| compound | space group | case | theory | remark | atomic spin population (Voronoi partitioning) [electrons] |
|---|---|---|---|---|---|
| monoclinic HfO2 | P21/c | Ti_Hf–Sr_Hf, charge -1, spin 1/2, about C1 symmetry, nucleus: Ti with 6 O at 1.84 to 2.17 Å, part of the defect, 2.85 Å from the atom with the most spin | r2SCAN on HSE06 geometries | this charge is never the stable one | -0.015 |